Computed values

beta-Ga2O3 (space group C2/m), vacancy of O next to a vacancy of O, on the O site with 3 Ga neighbours at a mean 1.87 Å and the O site with 3 Ga neighbours at a mean 1.87 Å, net spin 1 μB at charge +1 and 0 μB at charge 0, in a metastable form at charge +1 | r²SCAN (remark: one charge is never the lowest (negative U)) | configuration-coordinate difference ΔQ between the q = +1 and q = 0 equilibrium geometries: 3.23 amu^½ Å | ΔR_max between charge states +1 and 0: 0.23 Å
O_i at the bcc Mo Σ33 (2̄ 1̄3 5)/(3̄ 3̄ 2) asymmetric boundary (33.6°), site ranked 8 of 90 from the most stable by a learned potential, 0.72 solute atoms per nm² | GGA-PBEsol (remark: not checked against measurements) | solute segregation energy with respect to the most stable solute site in bulk Mo (negative for attraction): -1.85 eV
the reaction SiClN(C(CH3)(NCH(CH3)2))(CH(CH3)2)* → iPr-amd* + SiCl* on Ni/Si-terminated NiSi(111), iPr-amd: N,N'-diisopropylacetamidinate | harmonic transition-state theory on r2SCAN+rVV10//rev-vdW-DF2 (remark: the same calculation in rev-vdW-DF2 missed its lab check on barriers) | 300 °C reverse rate constant per site at unit coverages, log10(k/s⁻¹): -2.3
surface reaction Ti(NH₃)F_ads → TiF_ads + NH₃_ads at the N/Ti-terminated (100) surface of TiN | harmonic transition-state theory on r2SCAN+rVV10//rev-vdW-DF2 (remark: the same calculation in rev-vdW-DF2 missed its lab check on barriers; a lower minimum than the products' lies just after the saddle) | 300 °C reverse rate constant per site at unit coverages, log10(k/s⁻¹): 10.9
the reaction SiH2Cl2* → SiHCl2* + H* on W(110) | r2SCAN+rVV10//rev-vdW-DF2 (remark: not checked against measurements) | ΔE of reaction with adsorbates at infinite separation: -0.22 eV
SiH₄ adsorbed on the Cl-precovered Si-terminated C54-TiSi₂(111) surface (7.3 Cl/nm²), 1.36 nm² cell | rev-vdW-DF2 (remark: the surface itself rearranges; the layer rearranges into a lower form than its reference; may include a further rebuilding of the surface) | Bader net charge Q_ads: 0.00 e | change in work function due to adsorption: -0.05 eV | upper end of the adsorbate's harmonic vibrational spectrum: 2186 cm^-1
methylated a-SiO₂ representing SiOCH, with surface densities of 2.8 nm⁻² for Si-CH₃ and 1.4 nm⁻² for OH, dicarbonyl(cyclopentadienyl)(ethyl)ruthenium adsorbed, 1.45 nm² cell | r2SCAN+rVV10 (remark: one patch of a glass that a learned potential made; the slab may have a lower form) | closest O···H contact, O of the molecule to H of the surface: 1.98 Å | Bader charge of the adsorbate: 0.00 e
a-InGaZnO₄ at a low density of 4.75 g/cm³, O atom (bonded to 1 In and 2 Ga; 2.45 Å from the defect) at an O vacancy (charge 0; the missing O was bonded to 1 In and 2 Ga; nearest metals Ga at 1.5 Å, In at 1.9 Å, Ga at 2.7 Å, Zn at 3.2 Å and Zn at 3.3 Å) | r²SCAN (remark: such values missed their lab check; a learned potential made the glass) | ¹⁷O QCC (C_Q): 5.33 MHz | quadrupolar asymmetry parameter ηQ: 0.48
TS of the ligand exchange Ga(CH₃)₃(g) + TiCl₄(g) → Ga(CH₃)₂Cl(g) + Ti(CH₃)Cl₃(g), singlet path, step 2 of 2 | ωB97X-D3(BJ) | Ga–C separation for the bond that undergoes scission in the reaction: 2.65 Å | MBO of the Ga–C bond that breaks in the reaction: 0.14 | Ti–Cl separation for the bond that undergoes scission in the reaction: 2.59 Å | MBO of the Ti–Cl bond that breaks in the reaction: 0.48 | gallium–chlorine distance for the bond that the reaction forms: 2.25 Å | Ga-Cl Mayer bond order (bond formed by the reaction): 0.72
gaseous PtI4, name: platinum tetraiodide | ωB97M-V//ωB97X-D3(BJ) | energy of the optimised, rearranged cation relative to the vertically ionised molecule: -1.11 eV | anion energy change on optimisation from the neutral molecule's geometry: -0.35 eV
Ni + Rb system (two neutral atoms in free space), lowest electronic state found, head-on collision, by centre-of-mass energy | scalar-relativistic MP2 (remark: not checked against measurements; far from CCSD(T), as second order isn't enough) | turning-point distance for a collision energy of 10 eV: 1.444 Å
gas-phase dissociative electron attachment e⁻ + AlH(NMe2) → AlH + NMe2⁻ | B2GP-PLYP-D3(BJ)//ωB97X-D3(BJ) (remark: not checked against measurements) | thermochemical reaction threshold ΔE(0 K): 2.09 eV
VSi2 (space group P6222), jump of one host Si atom into a neighboring Si vacancy, 2.47 Å jump with fractional vector 0.33, 0.16, 0.33 | r2SCAN + a wind-force scattering model (remark: this method missed its lab check; its sign is often wrong in transition metals) | electron-wind coefficient K = Z*_wind ρ for current along the jump (negative for a push along the electron flow): -44 micro-ohm cm | electron-wind coefficient K = Z*_wind ρ for current along c (negative for a push along the electron flow): -25 micro-ohm cm | wind-force coefficient K, product of the wind effective valence and the resistivity, with current normal to the c axis (negative = pushed with the electron flow): -98 micro-ohm cm
Cu (space group Fm-3m), B-H pair (interstitial B and interstitial H), 108-site supercell, 4.37 Å apart, sharing no host neighbours, B beside 6 Cu, H beside 6 Cu | r²SCAN | excess relaxation volume of the pair over the two separated defects combined: 0.2 Å^3 | maximum host-atom displacement: 0.16 Å | net Bader charge of boron: -0.25 e | nearest B–Cu separation: 1.94 Å | net Bader charge of hydrogen: -0.28 e | nearest H–Cu separation: 1.82 Å
amorphous mixed oxide of indium, gallium and zinc in the atomic proportions 3:1:2, Zn atom (bonded to 4 O; 3.31 Å from the defect) at an O vacancy holding one H (charge -1; as H on metal; the missing O was bonded to 3 In; nearest metals In at 1.5 Å, In at 2.2 Å, Ga at 2.5 Å, In at 2.7 Å and In at 3.5 Å) | r²SCAN (remark: not checked against measurements; a learned potential made the glass; it may ionize in a larger cell; metals trap two of the electrons, and in HSE06 such forms are almost never as stable as charge +1; includes a lasting rearrangement of the glass; without the cell's charged background, about 0.2 eV higher per unit of positive charge; with the core hole its sign may differ) | initial-state Zn 1s binding energy relative to the average for zinc in the defect-free film: 0.21 eV | Zn 1s binding energy shift without final-state effects, relative to the same atom in the absence of the defect: 0.00 eV
interstitial H in a non-crystalline In-Ga-Zn mixed oxide (In:Ga:Zn = 5:1:6 by moles of metal), 162-atom sample no. 6, Fermi level at the conduction band minimum, against ½H2 | r²SCAN (remark: a learned potential made the glass; not checked against measurements) | minimum formation energy among the sites for charge +1: -1.13 eV | formation energy at the energetically preferred site for net charge -1, taking only the hydride form for the -1 state: 1.00 eV
(Fe_WV_Se) pair in suspended monolayer 2H-WSe₂ | dielectric-dependent range-separated hybrid r2SCAN (remark: such values missed their lab check) | ε(−1/−2) − Ev: 2.41 eV | Ec − ε(−1/−2): 0.17 eV | vacuum-referenced (-1/-2) charge transition level: -3.36 eV
third transition state (TS3) in the mechanism by which HF breaks the Ga–As bond of GaCl₂(H₂O)-AsH₂ (a cluster representing GaAs) in water, 3 further explicit waters, etchant at 1 mol/L, a path on which the metal first binds the new group; at this point: Ga-As breaks | B3LYP-D4/C-PCM | Ga-As bond distance (bond to the leaving group): 3.108 Å | imaginary-mode frequency νi (magnitude): 62 cm^-1
zinc-blende Si₀.₅Ge₀.₅, silicon vacancy, an ordered alloy, charge -2, spin 1, about C3v symmetry, nucleus: Si with 4 Ge at 2.40 to 2.44 Å, 2.44 Å from the atom with the most spin, mean of 6 alike | DD-PBE0 on HSE06 geometries (remark: the ground state is unsure) | ∫(ρ↑ − ρ↓) dV over the atom's Voronoi cell: 0.057 electrons
[Si(C₆H₆O₇)(OH)₃]− in water, trigonal bipyramidal, singlet, ligand bound by 1 alcohol O and 1 carboxyl O, protonated at carboxyl O ×2; ligand, in any protonation state: citrate | ωB97M-V/SMD//B3LYP-D4 with no outer waters | Wiberg bond order from Si to the ligand's alcohol O: 0.60 | Wiberg bond order of the Si–O(carboxyl) bond: 0.41 | WBI_min(Si–OH): 0.62 | max Wiberg BO for Si–hydroxo bonds: 0.70
single MoS₂ sheet placed on a single polar sheet of CuInP₂S₆, 2×2 on 1×1 cells, the polar layer strained to fit, the polar layer's dipole towards MoS2, which lies on its side with the Cu | optB86b-vdW (remark: not checked against measurements) | valence band offset (MoS₂ VBM minus polar-layer VBM): 0.066 eV | MoS₂ VBM vs. vacuum below the polar layer: -6.488 eV | conduction band offset of MoS₂ relative to the polar layer: 0.439 eV | conduction band edge Ec of MoS₂ with respect to the vacuum level beneath the polar layer: -4.723 eV
a-SiOCN containing 11 at.% H (Si₄₀O₄₀N₁₈C₁₀H₁₄ cell), reaction Si-C + H2O → Si-OH + H-C of one molecule with one Si-C bond, at one 1.86 Å bond picked as typical, with the attacked Si bonded to 2 O, 1 N and 1 C, and the leaving C to 2 H and 2 Si at angles of 109°, 110° and 112° to the bond | r2SCAN on r2SCAN+rVV10 geometries (remark: barely checked against measurements; the glass is a bond-switching model; probably about 0.2 eV too low, to judge by coupled cluster on molecules) | E(TS) − E(free molecule) − E(empty glass): 1.81 eV | reaction barrier measured from the molecule's most stable state beside the bond: 2.41 eV
clean Rh(111), Cl atom (in Cl4Mo; bonded to Mo, and to Rh of the surface; one of 2 alike) of the adsorbed product of the step MoCl5 → MoCl4* + Cl*, coverage 1.01 per nm² | PBEsol ΔSCF on r2SCAN+rVV10 geometries (remark: its lab check passed, but had no case like this; the product may have lower forms) | Cl 2p3/2 XPS peak position on a Fermi-referenced binding-energy scale calibrated with one measured line: 198.49 eV
electron attachment to an isolated BH(NH₂) molecule with dissociation into neutral BH and the NH₂⁻ anion | PBE0-D3(BJ)//ωB97X-D3(BJ) (remark: not checked against measurements) | thermochemical reaction threshold ΔE(0 K): 4.80 eV